First-principles data

With r2SCAN, we obtain for Nb7In2C6 (R-3m) a density of 7.88 g/cm³, an energy above competing phases of 15 meV/atom, a cohesive energy of 6.95 eV/atom and a states at Fermi level of 0.29 per eV per atom.
Calculations on hexagonal PdO2 (No. 186) with r2SCAN yield a formation energy of -0.43 eV/atom.
With r²SCAN+rVV10, we obtain for triclinic VO2F·H2O (No. 1) a density of 3.08 g/cm³, an energy above competing phases of 10 meV/atom and a cohesive energy of 4.71 eV/atom.
Calculations on tetragonal Ti4AlSb2 (No. 140) with r2SCAN yield a bulk modulus of 86 GPa.